[GGA-PBEsol] amorphous phase of Ta₄₈C₁₂N₄₀, liquid-quenched (remark: some light atoms bonded to each other; a learned potential made the glass): minimum C–C pair distance r_min = 1.46 Å, min. C-to-N NN distance = 2.37 Å, min. C-to-Ta NN distance = 2.00 Å, minimum N–N pair distance r_min = 2.34 Å, min. N-to-Ta NN distance = 1.92 Å, minimum Ta–Ta pair distance r_min = 2.67 Å
[r2SCAN+rVV10] C on Se's site beside a vacancy of Se across the layer in free-standing monolayer 2H-MoSe2 (remark: not checked against measurements): formation energy when neutral (from graphite and solid Se) = 4.82 eV
[GGA-PBEsol] CaO in the rock-salt structure with Ba occupying 8 of the 16 Ca sites in the cell, P1, one SQS, σij = 0, pseudocubic frame with a ≤ b ≤ c (remark: not checked against measurements; includes local shifts around the defects): average polar shift of Ca in the a direction = 0.080 Å, average polar displacement of Ca along b = 0.078 Å, average polar displacement of Ca along c = 0.140 Å, ionic polarization P_ion (nominal charges) = 17.0 μC/cm²
[G0W0@ωB97X-D3(BJ)//ωB97X-D3(BJ)] gaseous RhBr, name: rhodium monobromide (remark: not checked against measurements): BE of occupied level 7 (levels counted from the highest, degeneracies grouped) = 11.0 eV, BE of occupied level 8 (levels counted from the highest, degeneracies grouped) = 11.3 eV, BE of occupied level 9 (levels counted from the highest, degeneracies grouped) = 11.8 eV, BE of occupied level 10 (levels counted from the highest, degeneracies grouped) = 12.2 eV, BE of occupied level 11 (levels counted from the highest, degeneracies grouped) = 22.4 eV
[r2SCAN-D4//ωB97X-D3(BJ)] the gas-phase dissociative ionization e⁻ + Si(OMe)3(dmae) → Si(OMe)2(dmae) + OCH3⁺ (rearranged) + 2 e⁻, dmae: 2-dimethylaminoethoxo (remark: not checked against measurements): 0 K thermochemical limit for the reaction = 12.19 eV
[r2SCAN+rVV10] a shorted capacitor of polar (Pca21) Hf0.5Zr0.5O2 (001) between Ta-ended TaN(111) electrodes, 8 cation planes thick, ordered alloy, rock-salt TaN strained to fit the film, abrupt single-domain model, polarization counted from cubic fluorite, with 1/2 F added for each outermost cation at its top interface, polarized toward the top interface, planes counted from the interface that the polarization points away from (remark: not checked against measurements; an electrode reconstructed): mean cation Bader charge q_Bader in cation plane 1 = 2.28 e, mean cation Bader charge q_Bader in cation plane 2 = 2.66 e, mean cation Bader charge q_Bader in cation plane 3 = 2.67 e, mean cation Bader charge q_Bader in cation plane 4 = 2.67 e, mean cation Bader charge q_Bader in cation plane 5 = 2.67 e, mean cation Bader charge q_Bader in cation plane 6 = 2.67 e
[r2SCAN+rVV10] a 6-atom Nb cluster on Si(111), with one CH3 on each top Si atom (remark: this method missed its lab check; reactions weren't searched for, so a lower one may exist): energy of the configuration with broken surface bonds relative to the lowest-energy intact one = -5.98 eV
[r2SCAN molecular dynamics] GaN (P63mc), recoiling N atom, wurtzite structure, bonded to 4 Ga, 192-atom cell at 0 K, kicked about 3° off [10-10], 59° from pointing at a bonded neighbour, on a line that passes 0.5 Å from the Ga atom 3.7 Å ahead (remark: not checked against measurements): E_stored (relaxed defects, E_PKA = 20.6 eV) = 8.15 eV
[optB86b-vdW on r2SCAN geometries] orthorhombic titanium silicide (TiSi₂) (Cmcm), La dissolved, element-rich limits at μi = μi(pure element) or where a vacancy formation energy reaches zero, other compounds neglected (remark: the same calculation in r2SCAN missed its lab check): equilibrium activation energy for diffusion by the Si vacancy mechanism, relative to its most stable site (Ti-rich limit) = -0.06 eV, Q (V_Si mechanism, equilibrium, Si-rich, from the most stable site) = 3.02 eV
[r²SCAN] amorphous oxide of In and Zn in the atomic ratio 1:2, Zn atom (bonded to 4 O; to 5 O without the defect; 3.17 Å from the defect) at interstitial H (charge -1; as H on metal; nearest metals Zn at 1.8 Å, In at 1.9 Å, In at 2.3 Å, Zn at 2.8 Å and Zn at 3.2 Å) (remark: such values missed their lab check; a learned potential made the glass; usually not the lowest form at this charge; includes a lasting rearrangement of the glass; the sign means little, as η is near 1): ⁶⁷Zn quadrupolar coupling constant C_Q = 26.0 MHz, quadrupole asymmetry parameter η = 0.98
[ωB97X-D3(BJ)] gaseous BPhCl2⁻, doublet, anion of: dichloro(phenyl)borane: distance between the central B atom and a coordinating C atom = 1.491 Å, distance between the central B atom and a coordinating Cl atom = 1.818 Å, θ_C-B-Cl = 123 °, θ_Cl-B-Cl = 114 °
[r2SCAN+rVV10] a shorted capacitor of polar (Pca21) Hf0.5Zr0.5O2 (001) between RuAl(110) electrodes, 8 cation planes thick, ordered alloy, CsCl-type RuAl strained to fit the film, abrupt single-domain model, polarization counted from cubic fluorite, with 1 O removed for each outermost cation at its top interface, polarized toward the top interface (remark: the same calculation in HSE06 missed its lab check): n-type SBH (polarization away from the interface) = 1.41 eV, electron barrier height for polarization directed toward the interface = 0.34 eV, hole Schottky barrier height with polarization pointing away from the interface = 3.15 eV, Schottky barrier for holes ΦBp (P toward the contact) = 4.22 eV